## Mn2P2O7 (C2/m), started as C2/m
DFT-LDA results
calculated VBM–CBM gap: 1.20 eV